Calculated properties

SrAlSi in P63/mmc was studied in DFT (r2SCAN), where its Sr 4d partial density of states at the Fermi level per eV per Sr atom equals 0.63, its Al 3p partial density of states at the Fermi level per eV per Al atom equals 0.28 and its Si 3p partial density of states at the Fermi level per eV per Si atom equals 0.17.

Within DFT (r2SCAN), Na3Al2(PO4)2F3 in Cmc21, orthorhombic is found to have an average volume of sodium atoms by Bader partitioning of 8.6 Å3, an average volume of aluminum atoms by Bader partitioning of 3.1 Å3, an average volume of phosphorus atoms by Bader partitioning of 2.6 Å3, an average volume of oxygen atoms by Bader partitioning of 14.9 Å3 and an average volume of fluorine atoms by Bader partitioning of 14.3 Å3.

Within DFT (r2SCAN), Na2ZnSi3O8 in P21, monoclinic is found to have a calculated direct band gap of 4.69 eV.

NaTl2F7 in R-3m was studied in DFT (r2SCAN), where its V/N equals 14 Å3/atom.

Sr2Au4Sn3Sb in P-4m2 was studied in DFT (r2SCAN), where its average Sr Bader charge equals 1.47 e, its average Au Bader charge equals -0.98 e, its average Sn Bader charge equals 0.32 e and its average Sb Bader charge equals 0.01 e.

Within DFT (r2SCAN), Nb12RhSn3 in Pmmm is found to have a N(EF) of 0.86 per eV per atom.

Within r2SCAN+U, MgFeCrO4 in Imma is found to have a formation energy from the elements of -2.3 eV per atom.

Within hybrid DFT (HSE06), CsPbCo2Cl8 in R-3, rhombohedral is found to have a maximum magnitude of the atomic-sphere moment μ(Co) of 2.63 Bohr magnetons, a maximum magnitude of the atomic-sphere moment μ(Pb) of 0.14 Bohr magnetons and a maximum magnitude of the atomic-sphere moment μ(Cl) of 0.13 Bohr magnetons.